Simulation summary

Compound; Symmetry; Theory; Result
Si2GeGa; Cm; DFT (LDA); density of states within about 0.2 eV of the Fermi energy 0.226 states/eV per atom
tetragonal In2 Rh1; P4/mmm; MS1; "density of states within about 0.2 eV of the Fermi energy 0.456 states/eV per atom; average Fermi velocity 7.598 10⁵ m/s"